When the gas-phase dissociation CuF(dmap)⁺ → Cu(dmap) + F⁺ (dmap: 1-dimethylamino-2-propoxo) is calculated with ωB97M-V//ωB97X-D3(BJ) (remark: not checked against measurements; the double hybrid and the other functionals disagree; a ground state's spin is unsure; the ion is at best metastable), the energy of dissociation at 0 K is 13.30 eV.
We ran ωB97M-V//ωB97X-D3(BJ) on the O⁻ + FeBr2 dissociation channel of isolated FeOBr2⁻ (remark: not checked against measurements; unsure, as CCSD(T) disagrees) and found that its energy of dissociation at 0 K is 4.73 eV.
We ran ωB97M-V//ωB97X-D3(BJ) on the Cl⁻ + YCl2(OH2) dissociation channel of isolated YCl3(OH2)⁻ (remark: not checked against measurements) and found that its energy of dissociation at 0 K is 2.79 eV.
When the gas-phase dissociation RuCp(dmpd)⁻ (rearranged) → Ru(dmpd) + Cp⁻ (dmpd: 2,4-dimethylpentadienyl) is calculated with ωB97M-V//ωB97X-D3(BJ) (remark: not checked against measurements; the ion is at best metastable), the energy of dissociation at 0 K is 3.07 eV.
We ran ωB97M-V//ωB97X-D3(BJ) on the gas-phase dissociation Ta(tBu)Cl4⁺ → TaCl4 + tBu⁺ (remark: not checked against measurements) and found that its energy of dissociation at 0 K is 0.27 eV.
When the gas-phase dissociation OsI⁺ → Os⁺ + I is calculated with ωB97M-V//ωB97X-D3(BJ) (remark: not checked against measurements; includes a large, rough spin-orbit shift), the energy of dissociation at 0 K is 2.62 eV.
We ran ωB97M-V//ωB97X-D3(BJ) on the unimolecular decomposition of SeF⁻ to Se and F⁻ in vacuum (remark: not checked against measurements) and found that its energy of dissociation at 0 K is 2.31 eV.
We ran ωB97M-V//ωB97X-D3(BJ) on the Cl⁻ + BClBr dissociation channel of isolated BCl2Br⁻ (remark: not checked against measurements) and found that its energy of dissociation at 0 K is 2.10 eV.
We ran ωB97M-V//ωB97X-D3(BJ) on the gas-phase dissociation Te(iPr)2⁺ → Te(iPr)⁺ + iPr (remark: not checked against measurements) and found that its energy of dissociation at 0 K is 2.69 eV.
We ran ωB97M-V//ωB97X-D3(BJ) on the gas-phase dissociation GaBr3(NCMe)⁺ → GaBr2(NCMe) + Br⁺ (NCMe: acetonitrile) (remark: not checked against measurements) and found that its energy of dissociation at 0 K is 6.25 eV.
When the gas-phase dissociation Sc(SiH3)3⁻ → Sc(SiH3)2⁻ + SiH3 is calculated with ωB97M-V//ωB97X-D3(BJ) (remark: not checked against measurements; a ground state's spin is unsure; spin-contaminated), the energy of dissociation at 0 K is 2.96 eV.
When BrCN⁺ → CBr⁺ + N (gas phase) (parent molecule: cyanogen bromide) is calculated with ωB97M-V//ωB97X-D3(BJ) (remark: not checked against measurements), the energy of dissociation at 0 K is 5.14 eV.
We ran ωB97M-V//ωB97X-D3(BJ) on WCl5(NH2)⁺ → WCl4(NH2)⁺ + Cl (gas phase) (remark: not checked against measurements) and found that its energy of dissociation at 0 K is 0.76 eV.
We ran ωB97M-V//ωB97X-D3(BJ) on the H⁻ + Ge(CF3) dissociation channel of isolated GeH(CF3)⁻ (remark: not checked against measurements) and found that its energy of dissociation at 0 K is 3.82 eV.
We ran ωB97M-V//ωB97X-D3(BJ) on loss of NH3⁺ from gaseous ScCl3(NH3)⁺ to leave neutral ScCl3 (remark: not checked against measurements) and found that its energy of dissociation at 0 K is 1.48 eV.
When the gas-phase dissociation RhCp(CO)(PF3)⁻ → RhCp(CO)⁻ + PF3 is calculated with ωB97M-V//ωB97X-D3(BJ) (remark: not checked against measurements), the energy of dissociation at 0 K is 1.54 eV.
We ran ωB97M-V//ωB97X-D3(BJ) on formation of the NH2⁻ fragment ion from gas-phase SiF(NH2)2⁻ by neutral loss of SiF(NH2) (remark: not checked against measurements) and found that its energy of dissociation at 0 K is 2.90 eV.
When CoOCl⁺ → CoCl⁺ + O (gas phase) is calculated with ωB97M-V//ωB97X-D3(BJ) (remark: not checked against measurements; unsure, as CCSD(T) disagrees; the double hybrid and the other functionals disagree; a ground state's spin is unsure), the energy of dissociation at 0 K is 1.45 eV.
We ran ωB97M-V//ωB97X-D3(BJ) on the gas-phase dissociation AuS⁺ → Au⁺ + S (remark: not checked against measurements; includes a large, rough spin-orbit shift) and found that its energy of dissociation at 0 K is 2.68 eV.
When the gas-phase dissociation ZrCp(NH2)3⁺ → Zr(NH2)3 + Cp⁺ is calculated with ωB97M-V//ωB97X-D3(BJ) (remark: not checked against measurements), the energy of dissociation at 0 K is 4.64 eV.
We ran ωB97M-V//ωB97X-D3(BJ) on the gas-phase dissociation Mg(allyl)⁺ → Mg + allyl⁺ (remark: not checked against measurements) and found that its energy of dissociation at 0 K is 1.87 eV.
We ran ωB97M-V//ωB97X-D3(BJ) on the gas-phase dissociation GeCl3(dmae)⁻ (rearranged) → GeCl3⁻ + dmae (dmae: 2-dimethylaminoethoxo) (remark: not checked against measurements) and found that its energy of dissociation at 0 K is 1.43 eV.
When the gas-phase dissociation SiCl2(py)⁻ → SiCl2⁻ + pyridine (py: pyridine) is calculated with ωB97M-V//ωB97X-D3(BJ) (remark: not checked against measurements), the energy of dissociation at 0 K is 1.15 eV.
We ran ωB97M-V//ωB97X-D3(BJ) on the gas-phase dissociation Te(iPr)F⁻ → Te(iPr)⁻ + F (remark: not checked against measurements) and found that its energy of dissociation at 0 K is 2.84 eV.